Simulation summary

Calculations on ordered Sn₀.₅Ge₀.₅O₂(001) surface in C2/m (film 14.8 angstroms in thickness) with LDA yield an ionization energy of 8.38 eV.